DFT results

Ca2LaRh (Cmcm) by linear response in r2SCAN → electron-phonon coupling λ in r2SCAN, with any correction for spin-orbit coupling 0.15
Sr3In2Ge (Cmcm) by linear response in r2SCAN → electron-phonon coupling λ in r2SCAN, with any correction for spin-orbit coupling 0.29
NbNi5Cu2 (I4/mmm) by linear response in r2SCAN → electron-phonon coupling λ in r2SCAN, with any correction for spin-orbit coupling 0.12
Ni2In3 (P-3m1) by linear response in r2SCAN → electron-phonon coupling λ in r2SCAN, with any correction for spin-orbit coupling 0.16
Nd3Mg4In4 (Immm) by linear response in r2SCAN → electron-phonon coupling λ in r2SCAN, with any correction for spin-orbit coupling 0.21
Sc4P3S (I4/mmm) by linear response in r2SCAN → electron-phonon coupling λ in r2SCAN, with any correction for spin-orbit coupling 0.18
PrMg2Rh (Cmcm) by linear response in r2SCAN → electron-phonon coupling λ in r2SCAN, with any correction for spin-orbit coupling 0.53
Y3InN (Pm-3m) by linear response in r2SCAN → electron-phonon coupling λ in r2SCAN, with any correction for spin-orbit coupling 0.21